DFT results

Formula; Space group; Case; Functional; Remark; Result
CsCl-type HgLa; Pm-3m; -; r2SCAN+rVV10; doubtful; N(E) within ~0.4 eV of EF 1.065 states/eV per atom
δ-MoN; P63mc; -; vdW-DF-C09; -; N(E) within ~0.4 eV of EF 0.405 states/eV per atom
ordered Hf0.5Ti0.5MoSi2; C2/m; neutral boron interstitial, 32 atoms/cell; AM05; -; N(E) within ~0.4 eV of EF 0.417 states/eV per atom
MoHf3N4; Pmn21; -; rVV10; -; N(E) within ~0.4 eV of EF 0.385 states/eV per atom
BaSrNb2O6; P4/mmm; neutral O vacancy (site 2 of 3), 30-atom cell; r2SCAN; -; N(E) within ~0.4 eV of EF 0.268 states/eV per atom
stannite copper manganese tin sulfide; -; bromine at the sulfur position, Br doping level: 12.5%; PBE; -; "N(E) within ~0.4 eV of EF 0.247 states/eV per atom; degree of spin polarisation around EF 1.64 %; total spin moment ms of the cell 9.041 Bohr magnetons; largest single-site spin moment (m_max) 3.913 Bohr magnetons"
A15 Ta3Ge; -; -; PW91; doubtful; N(E) within ~0.4 eV of EF 0.900 states/eV per atom
PtHg4; Im-3m; Mg substituting for Hg, 5% Mg; PBE; -; N(E) within ~0.4 eV of EF 0.205 states/eV per atom
Pb3Ge2Si; P3m1; -; r2SCAN; -; N(E) within ~0.4 eV of EF 0.140 states/eV per atom
WNb2TaO8; P-1; -; optB88-vdW; -; N(E) within ~0.4 eV of EF 0.449 states/eV per atom
Al5Ga; C2/m; -; PBEsol; -; N(E) within ~0.4 eV of EF 0.404 states/eV per atom
TiNbN2; I41/amd; S substituting for N, 6.25% S; PBEsol; -; N(E) within ~0.4 eV of EF 0.426 states/eV per atom
CrWVN3; P3m1; -; optB88-vdW; -; N(E) within ~0.4 eV of EF 0.694 states/eV per atom
LuYIr6B3C; P-6m2; -; PBE; -; N(E) within ~0.4 eV of EF 0.358 states/eV per atom
Al4HfBa; F-43m; tantalum at the hafnium position, 1/4 substitution; PBE; -; N(E) within ~0.4 eV of EF 0.589 states/eV per atom
Al4NiCo3; Im-3m; -; r2SCAN; -; "N(E) within ~0.4 eV of EF 0.363 states/eV per atom; degree of spin polarisation around EF 31.26 %; largest single-site spin moment (m_max) 0.716 Bohr magnetons"
Nb4SeSTe6; -; sheet; LDA; -; N(E) within ~0.4 eV of EF 0.738 states/eV per atom
Sn4Ni5Co3V4; P-43m; -; AM05; -; "N(E) within ~0.4 eV of EF 1.460 states/eV per atom; largest single-site spin moment (m_max) 0.000 Bohr magnetons"
Al3GaN3P; P3m1; silicon at the aluminum position (next to 1 N), 1/12 substitution; PBE; -; N(E) within ~0.4 eV of EF 0.086 states/eV per atom
BiRh4ZrLi2; R-3m; silver at the rhodium position (14-fold site), Ag doping level: 6.25%; PBE; -; N(E) within ~0.4 eV of EF 0.380 states/eV per atom
IrWO4; P21/c; -; TPSS; -; N(E) within ~0.4 eV of EF 0.470 states/eV per atom
Pt5La; Cmmm; -; PBEsol; -; N(E) within ~0.4 eV of EF 0.667 states/eV per atom
Pt7Co6Fe; P4/mmm; lead at the platinum position (site 3 of 4), Pb doping level: 14.3%; PBE; -; "N(E) within ~0.4 eV of EF 1.222 states/eV per atom; degree of spin polarisation around EF -65.21 %; total spin moment ms of the cell 16.83 Bohr magnetons; largest single-site spin moment (m_max) 3.053 Bohr magnetons"
trivanadium tetrasulfide; P63/m; -; rev-vdW-DF2; -; N(E) within ~0.4 eV of EF 0.582 states/eV per atom
GaTi2As3; P-6m2; neutral vacant arsenic site (6-fold site), 24 atoms/cell; PBEsol; -; N(E) within ~0.4 eV of EF 0.585 states/eV per atom
PtBaSb; P-6m2; -; LAK; doubtful; N(E) within ~0.4 eV of EF 0.517 states/eV per atom
SnPt3; Cmmm; bismuth at the tin position, 1-in-8 doping, with -1.5% equibiaxial strain parallel to (110); PBEsol; -; N(E) within ~0.4 eV of EF 0.368 states/eV per atom
Cu5Ca; P6/mmm; -; vdW-DF-cx; -; N(E) within ~0.4 eV of EF 0.391 states/eV per atom
Y2PCl3; P4/mmm; tellurium at the phosphorus position, 1/4 substitution; PBEsol; -; N(E) within ~0.4 eV of EF 0.124 states/eV per atom
Ni3Sb4; C2/m; -; WC; -; N(E) within ~0.4 eV of EF 0.531 states/eV per atom
yttrium nickel borocarbide; Fmmm; -; AM05; -; N(E) within ~0.4 eV of EF 0.422 states/eV per atom
AlFeLuO4; Cm; -; PBE; doubtful; "N(E) within ~0.4 eV of EF 0.398 states/eV per atom; degree of spin polarisation around EF -99.87 %"